DFT results

DFT (r2SCAN) predicts that CdSnAsP (No. 24) has a mean interatomic distance between phosphorus and its 4 nearest neighbouring atoms of 2.551 Å.